Formula & System & Theory & Remark & Carbon 1s ionisation energy referred to the adsorbate-free surface's vacuum level after calibration against a single measured line [eV] \\
\hline
pristine p(2×2)-reconstructed Si(100) with buckled dimers & C atom (in CH3AlCl; bonded to 3 H and Al) of reacted AlMe2Cl (split into CH3AlCl (on Si) and CH3 (on Si)), at a coverage of 0.85/nm² & r²SCAN ΔSCF on r²SCAN+rVV10 geometries & its lab check passed, but had no case like this; other products may be lower & 287.84 \\